First-principles data

Q: What does r2SCAN give for the Bi1 N12 Ni11 Zr36(001) surface (Pm, No. 6) (non-spin-polarized)?
A: The surface energy is 1.74 J/m^2.

Task: estimate the r2SCAN+rVV10 result for the Cd4 Cl12 Cs1 Rb3(111) surface (Pm, No. 6).
Answer: surface energy 0.36 J/m^2

Q: What does r2SCAN+rVV10 give for the Cl10 La12 O25 W4(100) surface (P1, No. 1)?
A: The surface energy is 0.65 J/m^2.

Q: What does r2SCAN give for the (110) surface of MgZnO2 (Pna21)?
A: The surface energy is 1.32 J/m^2.